interstitial O near the interface of monoclinic HfO2(001) on amorphous SiO2, 5.2 Å into the amorphous SiO2 from interface 2, bonded to 1 O + 2 Si at charge +1, bonded to 2 Si at charge -2 | HISS (remark: one site in one model; the defect moves or rebonds away from this site; not converged with the cell's size; the same calculation in HSE06 missed its lab check) | height of the 0/-2 charge-state transition level above the valence band maximum of monoclinic HfO2 3.06 eV